First-principles data

When the aqueous cleavage of the Ge-O bond of Ge(OH)3-OSiH3 (a cluster model of SiGe's oxide) by HF2⁻ with NH4⁺ (3 additional explicit water molecules, 1 M preassociated etchant, associative pathway) is calculated with PBE0-D3(BJ)/SMD//B3LYP-D4 (remark: this method missed its lab check; in ωB97M-V/SMD it lies below a neighboring minimum, so is no barrier from that side), the TS2 free energy referenced to the free reactants (H-transfer step, T = 25 °C) is 17.6 kJ/mol.
When the reaction RuO4 → RuO3* + O* at a full inhibitor layer of iodoethane (bound by EtI → C2H4* + I* + ½ H2; 2.5 per nm²) on clean Ru(0001) (1.57 nm² periodic slab model) is calculated with rev-vdW-DF2//r²SCAN+rVV10 (remark: not checked against measurements; the inhibitors move aside, over an unknown barrier), the final-state energy with products adsorbed, relative to reactants at infinite separation is -3.69 eV.
We ran HSE06 on r²SCAN geometries on an O atom (bonded to 1 In, 1 Ga and 2 Zn; 2.59 Å from the defect) at an O vacancy holding one H (charge -1; as H on metal; the missing O was bonded to 1 Ga and 3 Zn; nearest metals Ga at 1.7 Å, Zn at 2.0 Å, Zn at 2.7 Å, Zn at 3.1 Å and Zn at 3.2 Å) in amorphous phase of In-Ga-Zn-O with 1:3:6 cation stoichiometry (remark: such values missed their lab check; a learned potential made the glass; it may ionize in a larger cell; metals trap two of the electrons, and in HSE06 such forms are almost never as stable as charge +1; the sign means little, as η is near 1) and found that its ¹⁷O quadrupole coupling C_Q (eQV_zz/h) is -2.99 MHz.
When the reaction SiH4 → SiH3* + H* on amorphous Al₂O₃ with 7.2×10¹⁴ OH/cm² (cell footprint 1.11 nm², gas pressure set to 10 Pa) is calculated with transition-state theory on HSE06-D3(BJ)//r²SCAN+rVV10 (remark: r2SCAN+rVV10 missed its lab check on sticking probabilities; includes a surface proton's move; one patch of a glass that a learned potential made; the slab has a lower form; with estimated vibrations), the log10[k(250 °C)/s⁻¹] for the adsorbed precursor state reacting is 1.0.
We ran r²SCAN+rVV10 on zinc blende Al₀.₇₅Sc₀.₂₅N doped with 16.7% La on the cation sites (relaxed lattice parameters and positions (zero stress), one Al₂₈Sc₁₂La₈N₄₈ SQS, no configurational averaging) and found that its average Bader charge per Al atom is 2.47 e, its average Bader charge per Sc atom is 1.85 e, its average Bader charge per La atom is 1.78 e and its average Bader charge per N atom is -2.20 e.
We ran r²SCAN on HSE06 geometries on a pair made of a hydrogen interstitial and a titanium-on-silicon substitution (Hᵢ–Ti_Si) in β-N₄Si₃ (charge 0, spin 1/2, about Cs symmetry, nucleus: Ti with 5 N at 1.91 to 2.54 Å and 1 H at 2.32 Å, part of the defect and with the most spin) (remark: transition-metal guests' couplings missed their lab check; much of the isotropic part may be the PAW potential's error; the orbital term is left out, and may be large; in a test radical the isotropic part was over 25% off the all-electron value) and found that its ⁴⁷Ti Fermi contact term a_iso is 26.3 MHz.
We ran HSE06 on r²SCAN geometries on a Zn atom (bonded to 4 O; 3.12 Å from the defect) at an O vacancy (charge +2; the missing O was bonded to 1 In and 3 Zn; nearest metals In at 2.0 Å, Zn at 2.0 Å, Zn at 2.3 Å, Zn at 3.1 Å and Zn at 3.2 Å) in low-density a-InGaZnO₄ (ρ = 4.75 g/cm³) (remark: such values missed their lab check; a learned potential made the glass) and found that its nuclear quadrupole coupling constant C_Q of ⁶⁷Zn is 8.0 MHz.
When the gas-phase reaction Al(NEtMe)3 + H2O → Al(NEtMe)2(OH) + HNEtMe is calculated with transition-state theory on ωB97M-V//PBE0-D3(BJ) (remark: not checked against measurements; the saddle lies below the separated products; the reactants first form a complex; the barrier from the reactants' complex may be much higher), the lg(k′/s⁻¹) at 300 °C and 100 Pa coreactant partial pressure, pseudo-first-order is 6.3 and the lg(k′/s⁻¹) at 400 °C and 100 Pa coreactant partial pressure, pseudo-first-order is 5.6.
We ran ωB97X-D3(BJ) on gaseous RhOI2⁺ (triplet, rearranged, cation of: diiodooxorhodium) and found that its mode 1 harmonic frequency (6 modes sorted low to high) is 92 cm^-1, its mode 2 harmonic frequency (6 modes sorted low to high) is 105 cm^-1, its mode 3 harmonic frequency (6 modes sorted low to high) is 133 cm^-1, its mode 4 harmonic frequency (6 modes sorted low to high) is 176 cm^-1, its mode 5 harmonic frequency (6 modes sorted low to high) is 246 cm^-1 and its mode 6 harmonic frequency (6 modes sorted low to high) is 956 cm^-1.
When Si-doped, O-deficient polar orthorhombic Pca2_1 Hf₀.₅Zr₀.₅O₂ with Si on 6.25% of cation sites and uncompensated vacancies on 1.56% of O sites (cell and ions relaxed to zero stress, single Hf₁₅Zr₁₅Si₂O₆₃ SQS cell, single-domain state, 1 along the long axis, 3 along P measured from the fluorite phase) is calculated with r2SCAN meta-GGA (remark: not checked against measurements; the polar phase is strongly distorted), the clamped-film piezoelectric coefficient d33,f along c is -6.71 pm/V.
We ran transition-state theory on rev-vdW-DF2//r²SCAN+rVV10 on the reaction O-H* + HfCp(NMe2)3 → O-Hf(NMe2)3* + CpH (HfCp(NMe2)3 = (cyclopentadienyl)tris(dimethylamido)hafnium) on a-Si₂N₂O with NH₂, OH and NH surface densities of 1.7, 3.4 and 3.4 nm⁻² (cell footprint 1.18 nm², gas pressure set to 10 Pa) (remark: this method missed its lab check on sticking probabilities; its edge-sharing tetrahedra may be unusually reactive; one patch of a glass that a learned potential made; the slab has a lower form; with estimated vibrations) and found that its log10[k(250 °C)/s⁻¹] for the adsorbed precursor state reacting is 3.8.
We ran detailed balance with unit sticking on rev-vdW-DF2 on surface-bound SiH₂Cl₂ on silicon-terminated C54-TiSi₂(111) (remark: this method missed its lab check on binding energies; some starts fell apart, so it may be short-lived) and found that its log10 k_des (s⁻¹) at 200 °C is 11.5, its log10 k_des (s⁻¹) at 300 °C is 12.3 and its log10 k_des (s⁻¹) at 400 °C is 12.8.
When the model's 2 O atoms bonded to two In and one Hf in the amorphous In3GaZn2O8 in a stack of amorphous HfO₂/amorphous In₃GaZn₂O₈ heterostructure is calculated with PBEsol on HSE06 geometries (remark: atoms' shifts narrowly missed their lab check; one small model of the interface), the mean initial-state O 1s binding energy shift relative to the average in the amorphous In₃GaZn₂O₈ interior is -0.12 eV, the lowest initial-state shift ΔE_B of the O 1s level relative to its mean in the interior of the amorphous In₃GaZn₂O₈ is -0.33 eV and the maximum initial-state O 1s core-level shift relative to the mean line inside the amorphous In₃GaZn₂O₈ is 0.09 eV.
We ran rev-vdW-DF2//r²SCAN+rVV10 on the reaction InCl3(NMe3)2* + 3 H* (on O) → In vacancy holding 3 H + InCl3(NMe3)2(g) at a top In atom (originally bonded to 5 O) on bare bixbyite In2O3(111) (1.78 nm² cell) (remark: not checked against measurements; a state may be metastable) and found that its energy to desorb the etch product is 1.14 eV.
We ran binary-encounter-Bethe (BEB) theory on Hartree-Fock orbitals with an ωB97M-V threshold on gaseous AsHMe2 (name: dimethylarsine) (remark: not checked against measurements) and found that its rate coefficient for ionization by electron impact (Maxwell–Boltzmann distribution, k_BT_e = 2 eV) is 3.8e-16 m³/s, its rate coefficient for ionization by electron impact (Maxwell–Boltzmann distribution, k_BT_e = 3 eV) is 2.7e-15 m³/s, its rate coefficient for ionization by electron impact (Maxwell–Boltzmann distribution, k_BT_e = 5 eV) is 1.6e-14 m³/s and its rate coefficient for ionization by electron impact (Maxwell–Boltzmann distribution, k_BT_e = 10 eV) is 7.8e-14 m³/s.
When gaseous Mn(MeCp)(CO) (name: carbonyl(methylcyclopentadienyl)manganese) is calculated with PBE0-D3(BJ)//ωB97X-D3(BJ), the adiabatic IE is 6.10 eV.
When the vapor-phase ligand metathesis of IrCl₃ with Al(CH₃)₃ giving Ir(CH₃)Cl₂ and Al(CH₃)₂Cl is calculated with CCSD(T)//ωB97X-D3(BJ) (remark: not checked against measurements; a large T1 diagnostic; strong spin-orbit coupling is left out), the enthalpy of reaction at 298 K is -169.8 kJ/mol.
We ran transition-state theory on ωB97M(2)//PBE0-D3(BJ) on the gas-phase reaction SiH2I2 + H2O → SiHI2(OH) + H2 (remark: not checked against measurements; the barrier from the reactants' complex may be much higher) and found that its lg(k′/s⁻¹) at 200 °C and 100 Pa coreactant partial pressure, pseudo-first-order is -13.1, its lg(k′/s⁻¹) at 300 °C and 100 Pa coreactant partial pressure, pseudo-first-order is -10.3 and its lg(k′/s⁻¹) at 400 °C and 100 Pa coreactant partial pressure, pseudo-first-order is -8.4.
When an M-phase (P21/c) HfO₂ (110) film with 5 layers of metal ions and vacuum on both sides (clean surface) is calculated with one-shot HSE06 on r²SCAN+rVV10 orbitals and geometries (remark: this method missed its lab check; the k-mesh can miss a band edge), the bulk-referenced ionization potential on the side with the higher vacuum level is 6.99 eV and the ionisation potential from the bulk valence band maximum at the lower-vacuum-level face is 6.95 eV.
When a Ga atom (neighbours O at 1.89, 1.89 and 1.89 Å; nearest metal Ga at 3.03 Å; 2.33 Å from the defect) with the most spin in its sphere at an O vacancy holding one H (charge 0; as H on metal; the missing O was bonded to 3 Ga; nearest metals Ga at 1.6 Å, Ga at 1.9 Å, Ga at 2.3 Å, Ga at 3.4 Å and Ga at 3.6 Å) in amorphous oxide of In and Ga in the atomic ratio 1:5 is calculated with r2SCAN meta-GGA (remark: not checked against measurements; a learned potential made the glass; this method's Ga and In couplings were 30 to 70% too small in two measured radicals; the isotropic part lacks core polarization; this form is never the stable one in HSE06), the ⁶⁹Ga isotropic hyperfine coupling constant is 3172 MHz, the ⁶⁹Ga principal HFCC (smallest in magnitude) is 3092 MHz, the principal ⁶⁹Ga hyperfine coupling constant of intermediate magnitude is 3094 MHz and the ⁶⁹Ga HFC tensor principal value of greatest magnitude is 3329 MHz.
When a hafnium-on-cadmium substitution (HfCd) in wurtzite CdSe (P6₃mc, No. 186) is calculated with HSE06 + a hydrogenic model with r²SCAN's band mass (remark: spin-orbit coupling matters here, and is left out; less sure for a partly filled d or f shell), the (+1/+2) charge transition level above the VBM is 1.52 eV, the (+1/+2) charge transition level below the CBM is 0.07 eV, the (0/+1) charge transition level above the VBM is 1.57 eV and the (0/+1) charge transition level below the CBM is 0.02 eV.
We ran HSE06 (partly with r²SCAN force constants) + T-matrix on Zn on C's site in 3C-SiC (F-43m) (charge +4, Zn relaxed off the site, like an interstitial beside a vacancy) (remark: not checked against measurements; the defect's scattering is probably a little low; a weak resonance can come from the cell's size; from a small supercell, whose images affect the defect strongly) and found that its resonance frequency for phonon scattering is 3.3 THz.
We ran RPBE//rev-vdW-DF2 on an adlayer of Cp on Rh(211) (periodic surface cell of 1.78 square nanometres) (remark: not checked against measurements) and found that its average formation energy per adsorbate with respect to CH₄ and H₂ gases, 0.6 adsorbates/nm² is 5.29 eV, its average formation energy per adsorbate with respect to CH₄ and H₂ gases, 1.1 adsorbates/nm² is 5.31 eV, its average formation energy per adsorbate with respect to CH₄ and H₂ gases, 1.7 adsorbates/nm² is 5.44 eV, its average formation energy per adsorbate with respect to CH₄ and H₂ gases, 2.2 adsorbates/nm² is 5.51 eV, its average formation energy per adsorbate with respect to CH₄ and H₂ gases, 2.8 adsorbates/nm² is 5.95 eV and its average formation energy per adsorbate with respect to CH₄ and H₂ gases, 3.4 adsorbates/nm² is 6.18 eV.
We ran HSE06 hybrid DFT on the N_O defect in a-In-Ga-Zn-O with a cation ratio of In:Ga:Zn = 1:4:1 (O site with nearest neighbors before doping at 1.85, 1.90, 2.13 Å (Ga) and 2.20 Å (Zn), E_C − E_F = 0, energies referred to ½N₂ and ½O₂) (remark: a learned potential made the glass; not checked against measurements, and a related check on crystals missed; one site in one model; includes a lasting rearrangement of the glass) and found that its E^f (q = +1) is 5.31 eV.
We ran transition-state theory on r²SCAN+rVV10 on the reaction Y-O + H2O → Y-OH + H-O of one molecule with one Y-O bond in a-Y₂Si₂O₇ (one typical site with d(Y–O) = 2.31 Å, CN(attacked Y) = 7 O, CN(leaving O) = 1 Si + 2 Y, angles at O = 87° and 127° to this bond) (remark: not checked against measurements; a learned potential made the glass; other bonds change too; may be several orders of magnitude too high; the search is unsure in glasses with a metal; the highest of 2 saddles; the H passes by way of another atom; includes the molecule's move from another atom, where it may react more easily; rough, as the saddle's unstable mode wasn't resolved; the attacked bond doesn't fully break; no tunnelling or back reaction) and found that its decadic logarithm of the rate coefficient in s⁻¹ for a molecule in the site neighbouring the bond at 25 °C is 0.3.
We ran r²SCAN+rVV10 on wurtzite GaN with Ca on 16.7% of the cation sites and Hf on 16.7% of the cation sites ((0001) film at 0% biaxial strain, one quasi-random Ga32Ca8Hf8N48 cell) and found that its mean BEC of N perpendicular to c is -2.76 e and its mean Born dynamical charge of N along [0001] or [001] (c axis) is -2.89 e.
When the reaction AlMe2(OiPr) → AlMe(OiPr)* + Me* (AlMe2(OiPr) = isopropoxodimethylaluminium) at a full inhibitor layer of (dimethylamino)trimethylsilane (bound by SiMe3(NMe2) → SiC5H14N* + ½ H2; 2.0 per nm²) on clean W(110) (1.48 nm² periodic slab model) is calculated with optB88-vdW//r²SCAN+rVV10 (remark: not checked against measurements), the final-state energy with products adsorbed, relative to reactants at infinite separation is -1.18 eV.
When one H2 molecule in a-ZrO₂ is calculated with transition-state theory on r²SCAN on r²SCAN+rVV10 geometries (remark: not checked against measurements; a learned potential made the glass; for the intact gas, which may also react with the glass; uncertain by an order of magnitude or more; a real film may be far more permeable; in some cells the gas reacts beyond the saddle, or a lower path may be missing), the log10 permeability in mol/(m s Pa) at 25 °C (dilute-gas limit, median of 5 cells) is -52.2, the log10 permeability in mol/(m s Pa) at 200 °C (dilute-gas limit, median of 5 cells) is -38.0 and the log10 permeability in mol/(m s Pa) at 400 °C (dilute-gas limit, median of 5 cells) is -30.8.
We ran HSE06 on r²SCAN geometries on an O atom (bonded to 4 In; 3.77 Å from the defect) at an O vacancy holding one H (charge -1; as H on metal; the missing O was bonded to 2 In and 1 Zn; nearest metals Zn at 1.8 Å, In at 2.1 Å, In at 2.3 Å, In at 3.3 Å and In at 3.4 Å) in amorphous phase of In-Ga-Zn-O with 2:1:3 cation stoichiometry (remark: such values missed their lab check; a learned potential made the glass; metals trap two of the electrons, and in HSE06 such forms are almost never as stable as charge +1; includes a lasting rearrangement of the glass; the sign means little, as η is near 1) and found that its ¹⁷O quadrupole coupling C_Q (eQV_zz/h) is 1.73 MHz.
We ran transition-state theory on r²SCAN+rVV10 on the reaction Si-Si + H2O → Si-OH + H-Si of one molecule with one Si-Si bond in Si₄₀C₄₄H₆₀ model of a-SiC:H at 42 at% H (one scissile bond of 2.4 Å chosen for a low-energy transition state, 3 C and 1 Si around the attacked Si, 3 C and 1 Si around the leaving Si at 96°, 101° and 118° to the scissile bond) (remark: not checked against measurements; the glass is a bond-switching model; other bonds change too; no tunnelling or back reaction) and found that its log₁₀(k_0/s⁻¹) at 25 °C, with the zero-point term absorbed into the prefactor k_0 is 12.7, its decadic logarithm of the rate coefficient in s⁻¹ for a molecule in the site neighbouring the bond at 400 °C is -1.3, its reaction rate per bond at 400 °C in equilibrium with a gas reservoir at 1 bar (log10 of the value in s⁻¹) is -3.9, its log₁₀(k_0/s⁻¹) at 400 °C, with the zero-point term absorbed into the prefactor k_0 is 11.4, its decadic logarithm of the rate coefficient in s⁻¹ for a molecule in the site neighbouring the bond at 900 °C is 3.7 and its reaction rate per bond at 900 °C in equilibrium with a gas reservoir at 1 bar (log10 of the value in s⁻¹) is 0.2.
When an interstitial O₂ molecule in 3:1:2 amorphous In-Ga-Zn oxide (ratio In:Ga:Zn) (at the edge of a void, where it stays an S = 1 O₂ molecule at net charge 0, neither O attached to a metal atom) is calculated with HSE06 (relaxed in HSE06) (remark: a learned potential made the glass; not checked against measurements, and a related check on crystals missed; one site in one model), the U_eff is 0.49 eV.
We ran r2SCAN meta-GGA on Hg on Si's site in α-quartz SiO2 (P3221) (net spin 1 μB at charge -1 and 0 μB at charge -2, in a metastable form at charge -1) (remark: such values missed their lab check) and found that its Franck–Condon shift d_FC in charge state -1, from the geometry of charge state -2 is 0.80 eV, its Huang–Rhys factor on the q = -1 potential energy surface, starting from the q = -2 structure is 29, its effective mode energy in charge state -1, one-dimensional -1/-2 configuration coordinate is 18 meV, its Franck–Condon shift d_FC in charge state -2, from the geometry of charge state -1 is 0.85 eV, its Huang–Rhys factor on the q = -2 potential energy surface, starting from the q = -1 structure is 31 and its effective mode energy in charge state -2, one-dimensional -1/-2 configuration coordinate is 19 meV.